{"formula": "InIrRuY2", "sg": "#44", "xc": "r2SCAN", "η_Q(Ru)": 0.12}
{"formula": "ZrV2", "sg": "P63/mmc", "xc": "r2SCAN with spin–orbit coupling", "orbital magnetic moment of zirconium with spins along c [μB]": 0.003, "orbital moment per Zr atom (M ∥ a) [μB]": 0.002}